Simulation summary

When the reaction H2 → H* + H* on (110)-oriented W with a (2×1) superstructure of O in threefold hollows (one O per two surface W atoms) (1.13 nm² supercell) is calculated with RPBE//r2SCAN+rVV10 (remark: not checked against measurements), the reaction energy to the adsorbed products, relative to the separated reactants is -0.63 eV.
When Cu$_{\mathrm{Si}}$ in 3C-silicon carbide (neutral charge state, spin moment 3 μ$_B$, defect density 1×10²⁰ cm⁻³) is calculated with r2SCAN + T-matrix and Boltzmann transport (remark: this method missed its lab check; leaves out scattering by the defect's spin or reorientation; may not be converged in the phonon mesh), the κ$_L$ at 200 K is 355 W m-1 K-1, the κ$_L$ at 400 K is 186 W m-1 K-1 and the κ$_L$ at 600 K is 131 W m-1 K-1.
We ran DFT (r2SCAN) on an ordered alloy formed by replacing 1 out of every 8 Ga atoms with Al in gallium(III) arsenide in #216 (neutral Ga$_7$AlAs$_8$ supercell, space group F$\bar{4}$3m, uniaxial tension along [111], all other stress components relaxed) and found that its true stress at 1% tensile strain is 1.41 GPa, its true stress at 2.5% tensile strain is 3.43 GPa, its true stress at 5% tensile strain is 6.50 GPa, its true stress at 7.5% tensile strain is 9.15 GPa, its true stress at 10% tensile strain is 11.3 GPa and its true stress at 12.5% tensile strain is 12.7 GPa.
We ran HSE06-D3(BJ)//r2SCAN+rVV10 with a CCSD(T) cluster correction on the etch step (*Si)SiF3 + HF(g) → *SiH + SiF4(g) (HF breaking the last Si-Si back bond; once the site has reacted with 2 HF) on Si0.5Ge0.5(100)-(2×1), with one H on each dimer atom (at the Si that starts bonded to F at 1.58, F at 1.59, F at 1.59 and Si at 2.33 Å, whose 2.33 Å bond breaks, 1.22 nm² cell) (remark: r2SCAN+rVV10 missed its lab check on barriers; one random arrangement of the alloy) and found that its E$_a$ (from the adsorbed state) is 1.78 eV and its TS energy relative to isolated reactants is 1.57 eV.